First-principles data

HSE06 on r2SCAN+rVV10 geometries predicts that polar orthorhombic (Pca21) Hf0.5Zr0.5O2 with Sc on 6.25% of the cation sites and compensating vacancies on 1.56% of the O sites ((111) film at 0% biaxial strain, one quasi-random Hf15Zr15Sc2O63 cell) (remark: not checked against measurements) has a calculated energy gap (counting any defect levels) of 5.03 eV.
DD-r2SCAN gives an Ir substitutional on Hf in baddeleyite-type hafnia (net spin 1 μB at charge 0 and 0 μB at charge -1) a ΔQ (0/-1) of 1.75 amu^½ Å and a largest shift in atomic position between the relaxed 0 and -1 charge states of 0.12 angstrom.